At the HSE06-D3(BJ)//r2SCAN+rVV10 level, the etch step (*Si)2(*SiH)SiH + H2O2(g) → (*Si)(*SiH)SiH(OH) + *Si(OH) (H2O2 breaking the Si-Si back bond; biaxially strained by -2%) on (100) silicon with a 2×1 dimer reconstruction and every dimer atom singly H-terminated (computational cell spanning 1.14 nm² in the surface plane) (remark: not checked against measurements) shows a reaction energy (from the separated reactants to the product) of -3.83 eV.

At the HSE06-D3(BJ)//r2SCAN+rVV10 level, the reaction Mn(OiPr)* + Cl* + iPrOH(g) → Mn(OiPr)2* + HCl(g) at a top Mn atom (originally bonded to 5 Cl) on MnCl$_{2}$(10-14) facet (simulation cell with a 1.58 nm² cross-section parallel to the surface) (remark: not checked against measurements) shows a reaction energy of the ligand's uptake of 0.57 eV.